Computed values

With GW (G₀W₀@PBE), we obtain for YScSi2O7 (C2) (+1.8% shear strain between [010] and [100]) a computed energy band gap of 7.6 eV.
Calculations on W₂S₃Se (P3m1) (-0.5% (0001) biaxial strain) with LDA (VWN) yield a computed energy band gap of 0.8 eV.
Calculations on rock-salt CsCl (Fm-3m) with GGA-PBEsol yield a computed energy band gap of 4.9 eV. In the lab, CsCl (Pm-3m) shows a band gap of 8.2 eV.
Calculations on ZnO (F-43m) (uniaxial [111] strain of -3%) with HSE06@PBE yield a computed energy band gap of 2.4 eV. Experiment gives unstrained ZnO (zinc blende, F-43m) a band gap of 3.27 eV.
With GGA-PBEsol, we obtain for Pd₃Cd₃As₂ (Pm) a computed energy band gap of 0.0 eV.
Calculations on Li4YTaO6 (C2) with PBE0@PBE yield a computed energy band gap of 6.6 eV.
Calculations on PtBi2 (I4/mmm) (+1% biaxial strain in the (001) plane) with optB88-vdW yield a computed energy band gap of 0.0 eV. In the lab, unstrained PtBi2 (phase not stated) shows a band gap of 0 eV (a metal, no gap).
Calculations on YPbPI₂ (P-6m2) with PBE0 yield a computed energy band gap of 1.8 eV.
With r²SCAN, we obtain for cubic perovskite KZnF₃ (Pm-3m) a computed energy band gap of 4.6 eV.
Calculations on Cd₂Zn₂S₃Se (P3m1) (at the lattice parameters of Mg₂Zn₂S₃Se) with HSEsol yield a computed energy band gap of 1.7 eV.
Calculations on HfZrCl₈ (P2) with HSE yield a computed energy band gap of 4.9 eV.
Calculations on inverse spinel CdIn₂O₄ (Imma) (+1.5% (001) biaxial strain) with HSE yield a computed energy band gap of 1.6 eV.
Calculations on SnSi2GeSe8 (P2) with GGA-PBEsol yield a computed energy band gap of 1.2 eV.
With HSE06@PBE, we obtain for WO₃ (P-42₁m) (uniaxial [110] strain of +1.5%) a computed energy band gap of 3.1 eV. When unstrained WO3 (monoclinic, P21/c) is measured, the band gap is 2.79 eV (powder, sheet-like crystals with predominant {002} facets).
Calculations on SnSi₅C₆ (R3) (-1.6% (0001) biaxial strain) with HSE06@PBE yield a computed energy band gap of 3.0 eV.
With r²SCAN, we obtain for La₃Pt₂ (R-3) a computed energy band gap of 0.0 eV.
Calculations on MgCd₂ZnTe₄ (Cm) (-1% (001) biaxial strain) with PBE0@PBE yield a computed energy band gap of 2.5 eV.
With HSE06@PBE, we obtain for Pb₂MgMoO₆ (I4/m) (-2% (001) biaxial strain) a computed energy band gap of 2.9 eV.
With GGA-PBE, we obtain for Hf₂SSe₂Te (P3m1) (+2.25% [11-20]/[0001] shear strain) a computed energy band gap of 0.0 eV.
Calculations on Co₂NiSi₃ (P-3m1) with GGA-PBE yield a computed energy band gap of 0.0 eV.
Calculations on SnPbSi₂Ge₄ (I-4) (+2% biaxial (001) strain at constant perpendicular cell length) with r²SCAN yield a computed energy band gap of 0.0 eV.
With HSE06@PBE, we obtain for Ga₃AlAs₄ (Pmm2) (+1% (100) biaxial strain) a computed energy band gap of 1.4 eV. Experiment gives Ga0.75Al0.25As (alloy, F-43m) a band gap of 1.81 eV (film, 300 K, direct, reflectivity).
With HSE06@PBE, we obtain for Ca3LaTa3O12 (R3m) a computed energy band gap of 4.9 eV.
With HSE06@PBE, we obtain for Cd3F2Br2Cl2 (Fmmm) a computed energy band gap of 3.3 eV.
With GGA-PBE, we obtain for Na2TaNbO6 (P4/mmm) a computed energy band gap of 1.7 eV.
Calculations on HAlO₂ (Cmc2₁) (+1.6% biaxial (010) strain at constant perpendicular cell length) with HSE06@PBE yield a computed energy band gap of 7.0 eV.
With HSEsol, we obtain for SnSiO₄ (I-4) a computed energy band gap of 4.9 eV.
With PBE0@PBE, we obtain for willemite-II Si₃N₄ (uniaxial [001] strain of -1%) a computed energy band gap of 6.2 eV. Experiment gives unstrained Si3N4 (amorphous) a band gap of 4.8 eV (photoelectron spectroscopy).
Calculations on CrBr₂ (C2/m) (under an applied pressure of 6 GPa) with LDA (VWN) (remark: not the ground state) yield a computed energy band gap of 0.0 eV.
With AM05, we obtain for Hf₃SnO₈ (C2/m) a computed energy band gap of 2.8 eV.
With HSE, we obtain for ZnHgH₃F (Amm2) a computed energy band gap of 2.5 eV.
With r²SCAN, we obtain for In₃Ga₂AlSb₆ (C222) a computed energy band gap of 0.3 eV.